First-principles data

Ti (single atom) / free-standing pristine 1L 1H-WSe$_{2}$, at the highest point of the minimum-energy path through the sheet
functional: r2SCAN+rVV10
remark: the highest hop lies on one face, not in the crossing
sheet deformation energy: 4.36 eV